Bi2 Cl8 Te7 (#2) by r2SCAN+rVV10 -> conduction-band effective mass along a 0.39 mₑ, effective mass of electrons at an angle of 5° to the crystallographic c axis 31 mₑ